At the r2SCAN+D3(BJ) level, W₄S₃Se₅ [P3m1] shows a unit-cell parameter a of 3.248 Å, a lattice constant c of 25.66 Å, a theoretical density of 8.688 g cm⁻³, a mean nearest-neighbor separation of 2.479 Å, a shortest W–neighbor distance in the first coordination shell of 2.415 Å and a longest W–neighbour distance in the first coordination sphere of 2.527 Å.
According to DFT-PBE, Ga₄AlAsPSb₃ [Cm] (under uniaxial strain of +3% in the [001] direction) has a longest As–neighbour distance in the first coordination sphere of 2.574 Å and a mean transverse normal strain of -0.468 %.
At the PBE+U level, the lithium manganese fluoride Li₂MnF₆ [P3̄1c] (FM ordering) shows a computed band gap of 3.39 eV.
According to MEAM (force field), MgAl intermetallic [R3̄m] has a V/N of 19.9 Å3/atom.
According to DFT-PBE, BaSrMgWO₆ [F4̄3m] has a unit-cell parameter a of 8.103 Å, a theoretical density of 6.607 g cm⁻³ and a mean nearest-neighbor separation of 2.145 Å.
At the DFT-r2SCAN level, Cs6S2ICl [P-6m2] shows a theoretical density of 3.287 g cm⁻³, a mean nearest-neighbor separation of 3.440 Å, a unit-cell parameter a of 8.338 Å, a lattice constant c of 8.593 Å and an average distance from the S site to its 6 nearest neighbors of 3.258 Å.
According to DFT-PBE, the indium gallium nitride In₃GaN₄ [Pm] (+0.75% (001) biaxial strain) has a longest N–neighbour distance in the first coordination sphere of 2.228 Å and a (001) out-of-plane strain of -0.596 %.
At the SevenNet-l3i5 (machine-learned potential) level, Ti [Im3̄m] shows a structural energy difference ΔE relative to the hcp phase of 33.60 meV/atom.
At the DFT-r2SCAN level, the barium hafnium lead oxide Ba₂HfPbO₆ [P4/mmm] (ε = +2.4% along [001], all other strain components zero) shows a strain energy of 6.929 meV/atom and an axial stress under uniaxial loading (tensile positive) of 5.856 GPa.
At the DFT-PBE level, FePt [Imm2] (+5.4% shear strain between [100] and [010]) shows an electronic DOS in a window of about ±0.2 eV centered on the Fermi energy of 0.743 states/eV per atom, an electron spin polarization in an energy window around EF of -49.77 % and a largest local magnetic moment (spin contribution) of 3.021 μ_B. Experiment gives unstrained FePt (chemically ordered) an ordered moment of 2.8 μB (for Fe, neutron diffraction).
At the DFT (LDA) level, a sheet of W2SeS3 shows a mean nearest-neighbor separation of 2.405 Å, a thickness excluding van der Waals radii of 3.278 Å, a unit-cell parameter a of 3.155 Å, a lattice parameter b of 5.459 Å and an average distance from the W site to its 6 nearest neighbors of 2.418 Å.
According to SevenNet-0 (machine-learned potential), Mg₁₀AlBi intermetallic [C2] has a V/N of 23.0 Å3/atom.
At the DFT-PBE level, the terbium rhodium silicide TbRhSi₃ [I4mm] (+1.5% (001) biaxial strain) shows a unit-cell parameter a of 4.239 Å, a lattice constant c of 9.701 Å, a theoretical density of 6.594 g cm⁻³, a mean nearest-neighbor separation of 2.506 Å, a shortest Si–neighbor distance in the first coordination shell of 2.337 Å and a longest Si–neighbour distance in the first coordination sphere of 2.568 Å.
According to DFT-PBE, CdSiN₂ [R3m] has a V/N of 12.5 Å3/atom.
At the DFT (LDA) level, InSbSe₃ [R3m] (-1.5% (0001) biaxial strain) (remark: doubtful: the gap is so narrow that the bands may be inverted) shows a me* of 0.21 m0.
At the WC+U level, VCuCl₂F [C2/m] (pressurized to 6 GPa) shows a magnetization M of 0.00 μB per atom.
At the WC level, CdZnGe₂O₆ [R3] (at the lattice parameters of CdZnHf₂O₆) shows a computed band gap of 0.64 eV.
According to DFT-PBEsol, SiC [I4̄m2] (-2% (001) biaxial strain) has a unit-cell parameter a of 2.900 Å, a lattice constant c of 24.45 Å, a theoretical density of 3.238 g cm⁻³, a mean nearest-neighbor separation of 1.798 Å, a shortest C–neighbor distance in the first coordination shell of 1.688 Å and a longest C–neighbour distance in the first coordination sphere of 1.866 Å. In experiments on unstrained SiC (α (mainly 6H), P63mc), the density is 3216 kg/m³ (ceramic, hot-pressed, Al-based sintering aid).
At the MACE-MPA-0 (machine-learned potential) level, the tungsten tantalum niobium carbide WTaNbC₃ [P3m1] shows a lowest q = 0 optical phonon frequency ν_opt (minus sign if imaginary) of -28.48 1/cm.
At the DFT-PBEsol level, Ba2SiVS6 [P-3m1] (on the lattice of Ba2TiVS6) (remark: doubtful) shows an electron spin polarization in an energy window around EF of 97.17 % and a largest local magnetic moment (spin contribution) of 0.975 μ_B.
At the rev-vdW-DF2 level, GeBiSb3Te7 [P3m1] (-3.6% biaxial strain in the (0001) plane) shows a strain energy of 19.33 meV/atom and a ⟨σ∥⟩ (tension positive) of -2.778 GPa.
According to DFT-PBEsol, the strontium zirconium hafnium sulfide Sr₂ZrHfS₆ [P3̄m1] (pressurized to 4.5 GPa) has a V/N of 21.5 Å3/atom.
At the PBE+D3(BJ) level, the tantalum molybdenum sulfide TaMo₃S₈ [P6̄m2] shows a V/N of 17.6 Å3/atom.
According to WC, the niobium tungsten oxide Nb₃WO₈ [C2/m] (-1.5% (001) biaxial strain) has a computed band gap of 0.00 eV.